| formula | symmetry | system | functional | remark | result |
|---|---|---|---|---|---|
| ScGa2AlN4 | Cmmm | substitutional Ti on the Ga site (Ti_Ga), on 1 of 8 sublattice sites | r2SCAN+rVV10 | - | substitution energy E_sub -2.64 eV |
| Ni7Sn8 | P2/m | - | r²SCAN | - | near-Fermi-level density of states (DOS, window half-width ≈ 0.4 eV) 0.390 states/eV per atom |
| Ag3SbSe3 | R-3 | neutral He interstitial, 28-atom cell | PBEsol | - | largest displacement of a host atom 0.093 angstrom |
| MgYAu2 | P63/mmc | substitutional In on the Mg site (In_Mg), on 1 of 8 sublattice sites | r²SCAN | - | near-Fermi-level density of states (DOS, window half-width ≈ 0.4 eV) 0.495 states/eV per atom |
| kapellasite (H6Cu3ZnO6Cl2) | - | neutral vacant H site (Va_H), 36 atoms per supercell | PBEsol | - | computed widest band gap in the vicinity of the Fermi level 1.406 eV; computed HOMO-LUMO gap 0.000 eV |
| InGaB2As4 | Cm | - | MACE-MPA-0+D3(BJ) (machine-learned potential) | - | volume per atom 18.9 Å³ per atom |
| InGa6P3As4 | R3m | substitutional Fe on the Ga site (Fe_Ga) (site 1 of 6), on 1 of 18 sublattice sites | HSE06 | - | substitution energy E_sub 1.32 eV |
| Y2Sc2CSb2 | I4/mmm | (100) surface, 11.1 Å film | r2SCAN+rVV10+SOC | - | surface energy γ 1.29 J/m² |
| KMnO4 | - | (001) film, about 11 Å thick, with S for the outermost O | PBEsol+U | - | IP 6.09 eV |
| B2 YAl | - | (110) slab, 12.6 Å thick | HSEsol | - | near-Fermi-level density of states (DOS, window half-width ≈ 0.2 eV) 0.336 states/eV per atom |
| CdSn2Se2S | I4/mmm | - | LDA | - | near-Fermi-level density of states (DOS, window half-width ≈ 0.4 eV) 0.100 states/eV per atom |
| W5Cr | C2/m | - | r²SCAN | - | volume per atom 15.3 Å³ per atom |
| La4Fe2AlGaC2 | I4/mmm | - | HSE06 | doubtful: the cell and its end members may not have kept one structure | ΔH_mix relative to La2FeGaC (P4/mmm) and La2FeAlC (P4/mmm) 0.672 meV atom⁻¹ |
| Mo5RuAl2 | P-4m2 | neutral Al on the Mo site (Al_Mo) (site 1 of 2), 32 atoms per supercell | r²SCAN | - | near-Fermi-level density of states (DOS, window half-width ≈ 0.4 eV) 0.508 states/eV per atom |
| L12 NbRu3 | - | substitutional Al on the Nb site (Al_Nb), 25% Al-doped | r2SCAN+SOC | - | near-Fermi-level density of states (DOS, window half-width ≈ 0.4 eV) 1.098 states/eV per atom |
| Mn3Zn2Ga2 | C2/m | (100) surface, 13.4 Å film | LDA | - | near-Fermi-level density of states (DOS, window half-width ≈ 0.2 eV) 0.759 states/eV per atom; degree of spin polarisation around EF -36.56 %; largest atomic spin magnetic moment 3.292 μB |